Computed values

## body-centered cubic Nb, Cu substitutional (Cu_Nb)
PBEsol results
remark: this method makes the host too soft in shear; this method missed its lab check
slope of the defect formation energy versus biaxial strain in the (110) plane (tensile positive): 31 meV/%
∂E_form/∂ε for [100] uniaxial loading with free lateral relaxation, tensile strain positive: 20 meV/%